- In-Ga-Zn oxide (amorphous, 2:3:1 metal atomic ratio), In atom (with a share of the trapped electrons; neighbours O at 2.18, 2.18 and 2.45 Å; nearest metal Zn at 2.77 Å; 3.02 Å from the defect) at interstitial H (charge -1; as a hydroxyl; nearest metals Zn at 2.3 Å, Ga at 2.5 Å, In at 2.7 Å, In at 3.0 Å and Ga at 3.1 Å): r2SCAN ΔSCF (remark: not checked against measurements; a learned potential made the glass; it may ionize in a larger cell; metals trap two of the electrons, and in HSE06 such forms are almost never as stable as charge +1; includes a lasting rearrangement of the glass; without the cell's charged background, about 0.2 eV higher per unit of positive charge) indium 3d core-level binding energy minus its mean value in the film without defects -0.86 eV
- amorphous SiO2 film surface carrying 4.1 fluorine atoms per nm², ligand transfer F* + AlCl3 → Cl* + AlFCl2, which hands Cl to a top Si atom (originally bonded to 3 O and 1 F), surface unit cell of 1.45 nm²: transition-state theory on HSE06-D3(BJ)//r2SCAN+rVV10 (remark: r2SCAN+rVV10 missed its lab check on barriers; a higher saddle may lie on the way; one patch of a glass that a learned potential made; the products lie above the transition state; the surface is metastable, as it has a lower form) log10 of the rate of passing over the activation barrier in s⁻¹ per available site, gas reactant at 1 Torr, 150 °C -2.1, log10 of the rate of passing over the activation barrier in s⁻¹ per available site, gas reactant at 1 Torr, 250 °C -1.5, log10 of the rate of passing over the activation barrier in s⁻¹ per available site, gas reactant at 1 Torr, 350 °C -1.1, log10(k/s⁻¹) from the adsorbed state at 150 °C -1.0, log10(k/s⁻¹) from the adsorbed state at 250 °C 1.6, log10(k/s⁻¹) from the adsorbed state at 350 °C 3.3
- zinc-blende InP in F-43m, Mn on In's site, charge -1, spin 5/2, about Td symmetry, nucleus: In with 4 P at 2.55 to 2.56 Å, 7.22 Å from the atom with the most spin, mean of 12 alike: HSE06 (remark: the isotropic part lacks core polarization) A(¹¹⁵In) principal value (smallest in magnitude) 0.91 MHz, intermediate-magnitude principal value of the ¹¹⁵In hyperfine tensor 0.93 MHz, A(¹¹⁵In) principal value (largest in magnitude) 1.06 MHz
- tetragonal zirconium(IV) silicate in I4_1/amd, No. 141, complex formed by aluminum at the silicon position and phosphorus at the silicon position, charge +1, spin 1/2, about Cs symmetry, nucleus: Zr with 8 O at 2.12 to 2.34 Å, 2.34 Å from the atom with the most spin: PBEsol on HSE06 geometries quadrupolar coupling constant of ⁹¹Zr -13.0 MHz, spin density integrated over the atom's Voronoi cell -0.009 electrons
- gas-phase reaction Ni(allyl)Cp + SiH(CH3)3 → NiHCp + Si(CH2CHCH2)(CH3)3: transition-state theory with Eckart tunneling on r2SCAN-D4//ωB97X-D3(BJ) (remark: not checked against measurements; part of the path wasn't followed, so the barrier may be higher; needs a change of spin, so may be far slower) log10 of the singlet-channel high-pressure limiting rate coefficient in cm³ molecule⁻¹ s⁻¹ at 100 °C -31.8, log10 of the singlet-channel high-pressure limiting rate coefficient in cm³ molecule⁻¹ s⁻¹ at 200 °C -28.3, log10 of the singlet-channel high-pressure limiting rate coefficient in cm³ molecule⁻¹ s⁻¹ at 300 °C -26.0, log10 of the singlet-channel high-pressure limiting rate coefficient in cm³ molecule⁻¹ s⁻¹ at 400 °C -24.3
- Ir(111)-(2×2)-O (θ = 1/4, fcc sites), F atom (bonded to Ir of the surface; one of 3 alike) of reacted ClF3 (split into Cl (on Ir) and 3 × F (on Ir)), surface concentration Γ = 0.98 nm⁻²: PBEsol ΔSCF on r2SCAN+rVV10 geometries (remark: not checked against measurements; other products may be lower) ΔEB(F 1s) + Φ(adsorbate-free surface), relative to the average over 3 F bonded to Cl in gaseous ClF3 -5.37 eV
- •Al≡N3 dangling bond with the Al replaced by Ge, near the interface of Si3N4 on polar-face Al0.25Ga0.75N, depth 0.7 Å in Al0.25Ga0.75N from interface 1 between metal-polar (0001) Al0.25Ga0.75N and Si3N4: HSE06 (remark: one site in one model; this method missed its lab check) isotropic HFCC (69Ga) of the atom with the largest spin population, charge state -1 3103.8 MHz
- interstitial oxygen just below the Al/Ru-terminated (110) surface of RuAl, weakest-bound O at 5.3 atoms/nm² (4/cell), most stable site at 2.15–4.3 Å depth, others still adsorbed: rev-vdW-DF2 (remark: this method missed its lab check on pure metals) energy relative to adsorbed O 2.13 eV
- monoclinic gallium sesquioxide, complex formed by a vacant gallium site and a hydrogen interstitial, 4-coordinate Ga site, mean Ga–O bond length 1.84 Å, spin-only moments 2 μB (charge 0) and 1 μB (charge -1), charge 0 in a higher-lying local minimum: DD-r2SCAN (remark: one charge is never the lowest (negative U); the spin is unsure) configuration coordinate displacement ΔQ for the 0/-1 transition 2.67 amu^½ Å, maximum displacement of any atom between the q = 0 and q = -1 geometries 0.24 angstrom
- O-modified W(110) (10.6 O nm⁻² added to the bare surface), recoil ejection of O from the surface, outward normal impulse on an outermost oxygen atom bound to the surface via 3 tungsten neighbors, 0.85 nm² simulation cell at 0 K: r2SCAN molecular dynamics (remark: this method missed its lab check on differences between elements' cohesive energies) recoil energy threshold 7.29 eV, threshold recoil energy divided by the unrelaxed removal energy 1.03
- splitting of surface-bound HCOOH into surface-bound HCOO and H on the ruthenium (0001) surface already carrying 1.3 cyclopentadienyl ligands per square nanometer, 1.59 nm² surface supercell: optB88-vdW//rev-vdW-DF2 (remark: the same calculation in rev-vdW-DF2 missed its lab check on clean surfaces' barriers; the clean surface's cell may differ in width) ETS(covered) − ETS(clean), both relative to the gas phase -0.14 eV
- gas-phase ion-pair formation e⁻ + AlMe2(CH2Ph) → AlMe(CH2Ph)⁺ (rearranged) + CH3⁻ + e⁻: CCSD(T)//ωB97X-D3(BJ) (remark: not checked against measurements) reaction threshold energy from thermochemistry at 0 K 9.27 eV